{"formula": "Ca3PBr3", "sg": "Pm-3m, #221", "case": "uniaxial [001] strain of -1.5%, laterally clamped", "xc": "DFT-PBEsol", "lowest optical phonon at the zone centre (negative if imaginary) [cm⁻¹]": 33.64, "mean electronic relative permittivity": 5.252, "long-wavelength refractive index (mean over directions)": 2.292}
{"formula": "Al3In2P2Sb3", "sg": "R3m, #160", "case": "in the In2Al3As2Sb3 lattice", "xc": "DFT (r2SCAN)", "lowest optical phonon at the zone centre (negative if imaginary) [cm⁻¹]": 35.09}
{"formula": "CdNa2STe", "sg": "P3m1, #156", "case": "+2.25% [1-100]/[0001] shear strain", "xc": "MACE-MPA-0 (machine-learned potential)", "lowest optical phonon at the zone centre (negative if imaginary) [cm⁻¹]": 66.11}
{"formula": "cubic barium fluoride", "case": "under biaxial strain of +1.6% in the (110) plane, other dimensions fixed", "xc": "DFT-PBEsol", "lowest optical phonon at the zone centre (negative if imaginary) [cm⁻¹]": 161.9}